Simulation summary

An O atom (bonded to 3 Ga and 1 Zn; to 2 Ga and 1 Zn without the defect; 3.33 Å from the defect) at an O vacancy holding one H (charge +1; as H on metal; the missing O was bonded to 1 In, 1 Ga and 1 Zn; nearest metals Ga at 1.9 Å, In at 2.2 Å, Zn at 2.2 Å, Ga at 3.4 Å and Ga at 3.6 Å) in amorphous 1:4:1 indium-gallium-zinc oxide was studied in HSE06 on r2SCAN geometries (remark: such values missed their lab check; a learned potential made the glass), where its ¹⁷O NMR quadrupolar coupling parameter C_Q equals -2.90 MHz.
Al_Hf near the a-HfO2/a-Al2O3 interface (distance to interface 2 = 2.2 Å, in a-HfO2, O coordination number 6) was studied in HSE06 (remark: one site in one model; a metastable level; involves a charge at which the stack's own anions bond to each other; not converged with the cell's size; this method missed its lab check), where its thermodynamic transition level ε(+1/0) relative to the valence band maximum of amorphous HfO2 equals 1.74 eV, its conduction band minimum of amorphous HfO2 minus the (+1/0) charge transition level equals 3.81 eV, its thermodynamic transition level ε(+1/0) relative to the valence band maximum of amorphous Al2O3 equals 1.49 eV and its conduction band minimum of amorphous Al2O3 minus the (+1/0) charge transition level equals 3.95 eV.